{"formula": "Au(111) + 4.6 F/nm² (adsorbed on the bare surface)", "case": "0.87 nm² surface cell", "xc": "r2SCAN+rVV10", "remark": "from a provisional projection", "ICOHP_avg,before of retained Au–Au back bonds for surface Au that ends up bonded to 1 added F [eV]": -0.68, "mean ICOHP of the intact Au–Au back bonds after modification, for surface Au bonded to 1 added F [eV]": -0.67}